Task: estimate the transition-state theory on rev-vdW-DF2//r2SCAN+rVV10 result for the reaction Ru(tmm)(CO)3 → Ru(tmm)(CO)2* + CO* (Ru(tmm)(CO)3 = tricarbonyl(trimethylenemethane)ruthenium) at a full inhibitor layer of 2,2,6,6-tetramethyl-3,5-heptanedione (enol) (bound by Hthd → C11H19O2* + ½ H2; 1.7 per nm²) on clean TiN(100) (A = 1.78 nm², P = 10 Pa) (remark: not checked against measurements; from a constrained structure, not a true saddle; with estimated vibrations).
Answer: Arrhenius Ea of the reaction from the adsorbed state at 250 °C 1.16 eV, log10 of the rate constant from the adsorbed state in s⁻¹ at 250 °C 0.2, common logarithm of the rate coefficient for the reverse process (per second) at 250 °C 7.1 and log10(forward TOF / s⁻¹) at 250 °C, without the back reaction -10.7

Q: What does transition-state theory on ωB97M-V//r2SCAN+rVV10 give for the reaction O-H* + TiCl4 → O-TiCl3* + HCl at a full inhibitor layer of acetylacetone (enol) (bound by Hacac + OH* → C5H7O2* + H2O; 2.0 per nm²) on amorphous TiO2 with 4.1 OH per nm² (1.46 nm² cell, gas at 10 Pa) (remark: not checked against measurements; from a constrained structure, not a true saddle; one patch of a glass that a learned potential made; the products lie above the transition state; with estimated vibrations)?
A: The Arrhenius Ea of the reaction from the adsorbed state at 250 °C is 0.54 eV, the log10 of the rate constant from the adsorbed state in s⁻¹ at 250 °C is 7.9 and the log10 of the reaction probability at 250 °C is 0.0.